DFT results

LiAgCrO4 (I-4), +2.4% uniaxial strain along [001]; GW (G0W0 from HSE06); onset of strong absorption (10 per μm): 4.774 eV; reflectance at 589 nm: 10.89 %; refractive index at 589 nm: 1.985; extinction coefficient at 589 nm: 0.000; refractive index at 193 nm: 1.972; extinction coefficient at 193 nm: 0.447
Pb2SSe, sheet, -1.6% biaxial strain in its plane; DFT-PBEsol (remark: doubtful); electron effective mass: 0.12 electron masses
Au4 Sb4 Sr1 (I4/m); vdW-DF-cx; density of states within about 0.2 eV of the Fermi level: 0.289 states/eV per atom
ordered In$_{0.125}$Ga$_{0.875}$Te$_{0.25}$Se$_{0.75}$ (P3m1), +0.8% biaxial strain in the (0001) plane; PET-OMat-S+D3(BJ) (machine-learned potential); volume: 27 Å³ per atom
Sb6MoO12 (R-3); DFT-r2SCAN; formation energy: -1.5 eV per atom
Cu6 Ir1 (R$\bar{3}$m); mBEEF; density of states within about 0.2 eV of the Fermi level: 0.396 states/eV per atom
Pd2 Se1 (P6$_{3}$/mmc); DFT-PBEsol; density of states within about 0.2 eV of the Fermi level: 0.573 states/eV per atom
Cu1 Mg2 Ru1 (P4/mmm); DFT-PBEsol; volume: 15 Å³ per atom